Calculated properties

## (0001)-oriented wurtzite-phase ZnO, surface-hydroxylated to 5.6 bridging OH groups/nm², surface Zn atom (bonded to 3 O, and to F of the adsorbate; 1.4 Å below the adsorbate-free surface's top heavy atom; one of 2 alike) beside reacted NF3 (split into NO (with O from the slab, on O) and 3 × F (on Zn)), coverage 0.92 × 10¹⁴ cm⁻²
r2SCAN ΔSCF on r2SCAN+rVV10 geometries results
remark: its lab check passed, but had no case like this; the slab has an unscreened polarization field; the slab's own field lowers the top's lines by roughly 0.2 eV against the substrate's; its calibration, in a metal, may not carry over; other products may be lower
binding energy Eb of the zinc 2p3/2 level with respect to the vacuum level of the surface without adsorbates (calibrated to one measured line): 1024.42 eV

## bare zinc-blende ZnS(110), surface Zn atom (bonded to 3 S, and to N of the adsorbate; 0.2 Å below the adsorbate-free surface's top heavy atom) beside intact adsorbed pyridine, coverage 0.82 × 10¹⁴ cm⁻²
r2SCAN ΔSCF on r2SCAN+rVV10 geometries results
remark: its lab check passed, but had no case like this; its calibration, in a metal, may not carry over
binding energy Eb of the zinc 2p3/2 level with respect to the vacuum level of the surface without adsorbates (calibrated to one measured line): 1027.04 eV

## non-crystalline InGaZnO4 carrying 6.9 OH per nm² of surface, surface Zn atom (bonded to 4 O; 2.6 Å below the adsorbate-free surface's top heavy atom) beside the adsorbed product of the step O-GaEt2* + H2O → O-GaEt(OH)* + C2H6 (earlier: GaEt3 binds at O-H and loses Et as C2H6), coverage 0.86 × 10¹⁴ cm⁻²
r2SCAN ΔSCF on r2SCAN+rVV10 geometries results
remark: its lab check passed, but had no case like this; one small patch, and a learned potential made the glass; the surface is metastable, as it has a lower form; its calibration, in a metal, may not carry over; the product may have lower forms
binding energy Eb of the zinc 2p3/2 level with respect to the vacuum level of the surface without adsorbates (calibrated to one measured line): 1026.18 eV

## non-crystalline SiO2 carrying 4.1 OH per nm² of surface, Zn atom (bonded to 3 O of the surface) of the adsorbed product of the step O-H* + O-ZnMe* → (O)2Zn* + CH4 (earlier: ZnMe2 binds at O-H and loses Me as CH4), coverage 0.69 × 10¹⁴ cm⁻²
HSE06 ΔSCF on r2SCAN+rVV10 geometries results
remark: its lab check passed, but had no case like this; one small patch, and a learned potential made the glass; the surface is metastable, as it has a lower form; its calibration, in a metal, may not carry over; the product may have lower forms
binding energy Eb of the zinc 2p3/2 level with respect to the vacuum level of the surface without adsorbates (calibrated to one measured line): 1029.02 eV

## bilayer of a-Al2O3 on top of a-InGaZn4O7, added Zn atom (bonded to 4 O at 1.92 to 2.00 Å; 5.2 Å into the amorphous Al2O3 from the interface) at Zn on Al's site (charge -1; 5.2 Å into the amorphous Al2O3 from the interface) in a stack
r2SCAN ΔSCF on HSE06 geometries results
remark: atoms' shifts narrowly missed their lab check; one small model of the interface
core-level Zn 2p3/2 binding energy (on a scale that puts the mean O 1s line of the amorphous Al2O3 at 531 eV, calibrated to one measured line of each element): 1021.31 eV